Simulation summary

formula	symmetry	case	theory	remark	result
infinite-layer SrCuO<sub>2</sub>	P4/mmm	+2.4% uniaxial strain along [110]	LAK	-	density of states within about 0.2 eV of the Fermi energy 0.187 states/eV per atom; avg. Fermi velocity v<sub>F</sub> 6.574 10⁵ m/s; E<sub>strained</sub> − E<sub>unstrained</sub> 5.751 meV/atom; σ (uniaxial, tension positive) 6.143 GPa
CaAuBi	P6<sub>3</sub>mc	-	DFT (PBEsol)	-	density of states within about 0.2 eV of the Fermi energy 0.162 states/eV per atom
Ga<sub>3</sub>AlPAs<sub>3</sub>	P3m1	+2% biaxial strain in the (0001) plane	hybrid DFT (HSE06)	without LO-TO splitting	ω<sub>max</sub>(Γ) 378 cm⁻¹
chalcopyrite CuGaS<sub>2</sub>	-	-0.75% biaxial strain in the (001) plane	DFT (r2SCAN)	-	E<sub>strained</sub> − E<sub>unstrained</sub> 0.678 meV/atom; average in-plane stress (σ<sub>xx</sub> + σ<sub>yy</sub>)/2 (tensile > 0) -0.791 GPa
Na2InGaS4	I-4	-	HISS	-	calculated band gap 3.87 eV
Cs2SrMg2S4	C2/m	-	PET-OMAD-S (machine-learned potential)	-	cell volume per atom 28.7 Å³/atom
ZnHgSeTe	P3m1	+3% biaxial strain in the (001) plane, other dimensions held	B1WC	-	calculated direct gap E<sub>g</sub>,dir 0.354 eV
TaTiN<sub>2</sub>	Cmc2<sub>1</sub>	on the lattice of TaWN2	HSEsol	-	calculated band gap 0.00 eV